First-principles data

| formula | symmetry | method | arithmetic mean of the Voigt and Reuss shear moduli [GPa] | Young's modulus E in the Hill approximation [GPa] | max. Γ phonon freq. (computed cell) [cm-1] | energy relative to the composition-weighted average of AgZnGaTe3 and AgZnAlTe3 in their Cm forms [meV/atom] | Poisson's ratio ν_H in the Hill approximation | longitudinal sound speed in the polycrystalline material [km/s] |
|---|---|---|---|---|---|---|---|---|
| Ag4Zn4AlGa3Te12 | P1 | PET-OMat-S (machine-learned potential) | 16.80 | 44.30 | 311.7 | -0.028 | 0.319 | 3.393 |